Task: estimate the DFT-LDA result for Ti2MoCo [P4/mmm].
Answer: density of states within about 0.4 eV of the Fermi level 0.974 states/eV per atom and largest spin moment on one atom 0.000 μB

Q: What does r²SCAN give for Sn7GeSi6 [R3m]?
A: The density of states within about 0.4 eV of the Fermi level is 0.131 states/eV per atom.

Task: estimate the r2SCAN+D3(BJ) result for SrCa2YSe4 [P2/m].
Answer: density of states within about 0.4 eV of the Fermi level 0.265 states/eV per atom

Q: What does r2SCAN+rVV10 give for a neutral Zn vacancy in NiZn2Al6 [P31m] (27-atom cell)?
A: The density of states within about 0.4 eV of the Fermi level is 0.345 states/eV per atom.

Q: What does HSE give for the point defect V_Zr[0] in Zr2PtPdAl2 [P-6m2] (36-atom cell)?
A: The density of states within about 0.4 eV of the Fermi level is 0.510 states/eV per atom.

Task: estimate the r²SCAN result for the point defect P_C (next to 1 Nb and 3 Ta) in Ta2NbSiC4 [P3m1] (1 in 16).
Answer: density of states within about 0.4 eV of the Fermi level 0.362 states/eV per atom

Task: estimate the r²SCAN result for RuCo4Cu9 [P-6m2].
Answer: density of states within about 0.4 eV of the Fermi level 0.586 states/eV per atom, spin polarisation near the Fermi level -33.96 % and largest spin moment on one atom 1.893 μB

Task: estimate the DFT-LDA result for the point defect V_Ag[0] (next to 7 Ag, 2 Au and 2 Zn) in Au3Ag7Zn [P3] (33-atom cell).
Answer: density of states within about 0.4 eV of the Fermi level 0.257 states/eV per atom

Q: What does SCAN+rVV10 give for the point defect I_Te (site 2 of 5) in Pt4S3Te5 [P3m1] (1 in 20)?
A: The density of states within about 0.4 eV of the Fermi level is 0.319 states/eV per atom.

Task: estimate the HSEsol result for the point defect N_i[0] in La5Pb3S [P63/mcm] (36-atom cell).
Answer: density of states within about 0.4 eV of the Fermi level 0.430 states/eV per atom

Task: estimate the HSE result for ZrNiInSe3 [Cmcm].
Answer: density of states within about 0.4 eV of the Fermi level 0.366 states/eV per atom

Q: What does N12-SX give for the point defect V_Bi[0] in Hf6PtBi [Pm-3] (32-atom cell)?
A: The density of states within about 0.4 eV of the Fermi level is 0.640 states/eV per atom.

Task: estimate the r²SCAN result for the point defect Mg_Nb in D022 NbAl3 [I4/mmm] (1 in 9).
Answer: density of states within about 0.4 eV of the Fermi level 0.189 states/eV per atom

Q: What does GFN1-xTB (tight binding) give for S substituting for Se (site 4 of 7) in NbW3Se7Te [P3m1] (1 in 21)?
A: The density of states within about 0.4 eV of the Fermi level is 0.366 states/eV per atom.

Task: estimate the rMS-RPBEl result for IrCoCuSi [F-43m].
Answer: density of states within about 0.4 eV of the Fermi level 0.549 states/eV per atom

Task: estimate the rev-vdW-DF2 result for the point defect Sc_Ti in TiPtCu4 [F-43m] (1 in 4).
Answer: density of states within about 0.4 eV of the Fermi level 0.502 states/eV per atom

Q: What does r2SCAN+SOC give for the point defect Be_Pd in 1T-PdTe2 (1 in 9)?
A: The density of states within about 0.4 eV of the Fermi level is 0.447 states/eV per atom.

Task: estimate the HSE result for MoP [P3m1].
Answer: density of states within about 0.4 eV of the Fermi level 0.335 states/eV per atom

Q: What does HSE give for the point defect V_Mo[0] in MgMo2Si2 [P4/mbm] (30-atom cell)?
A: The density of states within about 0.4 eV of the Fermi level is 0.215 states/eV per atom.

Task: estimate the r2SCAN+SOC result for HfZr5N5 [P-1].
Answer: density of states within about 0.4 eV of the Fermi level 0.367 states/eV per atom

Q: What does r2SCAN+SOC give for LaSc2Zn [P4/mmm]?
A: The density of states within about 0.4 eV of the Fermi level is 1.139 states/eV per atom.

Task: estimate the optB86b-vdW result for the point defect V_Mg[0] (13-fold site) in Mg4Au2Zn [R-3m] (28-atom cell).
Answer: density of states within about 0.4 eV of the Fermi level 0.343 states/eV per atom

Q: What does DFT-LDA give for the point defect V_Y[0] (next to 1 Sn and 5 Te) in Y5SnTe4 [I4/m] (30-atom cell)?
A: The density of states within about 0.4 eV of the Fermi level is 0.390 states/eV per atom.

Task: estimate the r2SCAN+D3(BJ) result for the point defect O_i[0] in VAu [P4/nmm] (32-atom cell).
Answer: density of states within about 0.4 eV of the Fermi level 0.937 states/eV per atom